According to HSE06+D3(BJ), monoclinic Ti2PtSe6 (C2/m) (external pressure of 3 GPa) has a D(E) averaged from about 0.2 eV below to about 0.2 eV above E_F of 0.051 states/eV per atom. At the PBEsol level, monoclinic ordered Hf2.5Zr1.5PtCu (Cm) shows a D(E) averaged from about 0.4 eV below to about 0.4 eV above E_F of 0.670 states/eV per atom.